Computed values

Ba2Pt4NiGe3 (P-4m2), neutral Pt vacancy (site 1 of 3), 30-atom cell by DFT (r2SCAN) => mean outward shift of the defect site's first shell of neighbours 0.045 Å, largest shift of a host atom 0.182 Å
CuMo (101) surface (#123), 8.7-Å-thick slab by SCAN+rVV10 => work function 5.07 eV
Hf5Ga2C3 (C2/m), neutral C vacancy (site 1 of 2), 30-atom cell by DFT (r2SCAN) => density of states within about 0.4 eV of the Fermi level 0.316 states/eV per atom
Sc2PBi (#166) by DFT (r2SCAN) => lattice constant a 3.928 Å, lattice constant c 20.26 Å
Mg3IrCu (Cmcm), (001) surface, 8.9 Å film by DFT (r2SCAN) => surface energy 1.20 J/m²
ordered Sn0.5Si2.5Ge2C (#1) by DFT (r2SCAN) => density of states within about 0.4 eV of the Fermi level 0.166 states/eV per atom
SnCuInS3 (#40) by LAK (remark: doubtful: it includes the strain energy of another functional's geometry) => formation energy -0.51 eV per atom
MnPt3O8 (R-3m), sheet, 2 layers by PBEsol+SOC (remark: not the ground state) => largest spin moment on one atom 2.803 μB, largest orbital moment on one atom, in size 0.025 μB
ordered BaAl1.5Ga0.5Se4 (#6) by AM05 => mean electron effective mass 0.59 electron masses
Tl2AgPdCl6 (#225), V_Tl^{×} center, 40 atoms per supercell by DFT (LDA) => density of states within about 0.4 eV of the Fermi level 0.229 states/eV per atom
Cr3Mo4 (#65), W_Mo center (14-fold site), site fraction 1/16 by OFR2 (remark: doubtful: it includes the strain energy of another functional's geometry) => substitution energy 0.02 eV
GaMnGe (#129), Al_Ge center, site fraction 1/8 by DFT (r2SCAN) (remark: doubtful: the cells may be in different spin or electronic states, so their differences needn't come from the stated change) => lattice constant a 3.906 Å, lattice constant c 5.920 Å, mean distance from the doped site to its 9 nearest neighbours 2.634 Å, change in volume per atom -5.957 %
ordered Ba0.5Sr0.5LaF5 (#139) by DFT (r2SCAN) => volume 14.9 Å³ per atom
MoTi2Ge2 (#127) by SevenNet-0 (machine-learned potential) (remark: without LO-TO splitting) => highest zone-center phonon frequency 269 cm⁻¹
Nb6CN2 (P-31m), (10-10) surface, 13.8 Å film by vdW-DF3-opt2 => density of states within about 0.2 eV of the Fermi level 0.616 states/eV per atom
GaIn2Sb3 (#8), V_Ga^{×} center, 30 atoms per supercell by hybrid DFT (HSE06) (remark: doubtful) => net spin moment of the cell 1 μB
silicon dichloride (SiCl2) (#62), Si_i^{×} center, 24 atoms per supercell by HSE06+D3(BJ) => calculated widest gap near the Fermi level 2.405 eV, calculated gap between filled and empty levels 2.405 eV
Hf8C5N3 (#166) by hybrid DFT (HSE06) => density of states within about 0.4 eV of the Fermi level 0.166 states/eV per atom
YPt2Cu2 (I4/mmm), neutral Pt vacancy, 25-atom cell by DFT-PBEsol => density of states within about 0.4 eV of the Fermi level 0.357 states/eV per atom
Sn2Pd6Si (10-10) surface (#189), 12.0-Å-thick slab by DFT (r2SCAN) => work function 4.58 eV
Ni3Pt4Fe (100) surface (#139), 9.5-Å-thick slab by DFT (r2SCAN) => calculated band gap 0.00 eV
ordered Cd0.5Zn0.5O (010) surface (#33), 3.4-Å-thick slab by DFT (r2SCAN) => ionization potential 6.39 eV
CuAg2 (001) surface (#69), 16.4-Å-thick slab by BEEF-vdW => work function 4.42 eV
PdIrBaO6 (#149) by AM05 (remark: doubtful: the moment doesn't fit the electron count, so bands are partly filled on this k-mesh) => largest spin moment on one atom 1.236 μB
NiPuC2 (#38) by DFT-PBEsol => net magnetic moment 1.34 μB per atom
Mo2FeCsO8 (#147), Cu_i^{×} center, 36-atom simulation cell, with respect to the elemental phases by DFT (r2SCAN) (remark: not the ground state) => formation energy 0.97 eV
Pt4Pd3Sb (C2/m) by optB88-vdW => density of states within about 0.4 eV of the Fermi level 1.009 states/eV per atom
PtSeTe (#12), In_Pt center (next to 6 Se), 12.5% In-doped by r²SCAN+D3(BJ) => density of states within about 0.4 eV of the Fermi level 0.237 states/eV per atom
Bi2Ba5O2 (#123), V_Ba^{×} center (13-fold site), 36-atom simulation cell, with respect to the elemental phases by DFT-PBEsol (remark: doubtful) => formation energy 3.11 eV
Al2Ga6N7P (#156) by r²SCAN-L => density of states within about 0.4 eV of the Fermi level 0.042 states/eV per atom
Zn4AgSr5 (110) surface (#123), 10.7-Å-thick slab by DFT (r2SCAN) => mean distance to the nearest neighbour 3.187 Å, distance between the film's outermost nuclei 8.467 Å, shortest distance between two atoms 3.141 Å
Y2Sb (Pnma), (110) surface, 7.6 Å film by DFT (r2SCAN) => surface energy 1.00 J/m²